Calculated properties

Pb3ZrTi2O9 (space group P4/mmm), at 3 GPa by DFT-PBEsol -> m$_{h}$* (harmonic average over directions) 0.413 m_0
Ta$_{6}$V$_{2}$Pt (space group Immm) by PET-OMAD-S (machine-learned potential) -> incompressibility 197 GPa
Li$_{12}$As$_{2}$BiP (space group Imm2), -2.4% uniaxial deformation along [010] by DFT-HSE06 -> computed direct band gap 1.901 eV
Mo$_{6}$Al$_{7}$ (space group R-3m), -1% uniaxial deformation along [0001] by DFT-HSE06 -> mean density of states in a window of roughly ±0.4 eV centred on E$_{F}$ 0.426 states/eV per atom